V4Mo (space group R-3m, no. 166)
functional: DFT-HSE06
remark: doubtful: it includes the strain energy of another functional's geometry
formation energy: -0.06 eV per atom